tetragonal Ba2Pt2InSnGe4 (P4mm, no. 99), periodic 1/1 multilayer | rMGGAC | electronic density of states near the Fermi level (within about 0.4 eV): 0.333 states/eV per atom